{"compound": "Nb2VN3 (niobium vanadium nitride)", "space_group": "P-6m2, #187", "method": "PBEsol", "formation energy per atom [eV per atom]": -1.33}
{"compound": "In3GaTe4", "space_group": "I-42m", "method": "PET-MAD-S 1.6 (machine-learned potential)", "formation energy per atom [eV per atom]": -0.38}
{"compound": "SnGe (tin germanide)", "space_group": "R3m, #160", "method": "r2SCAN", "remark": "doubtful: it includes the strain energy of another functional's geometry", "formation energy per atom [eV per atom]": 0.11}
{"compound": "Lu2Sn2O7 (lutetium tin oxide)", "space_group": "C2/m, #12", "method": "PBE", "formation energy per atom [eV per atom]": -2.31}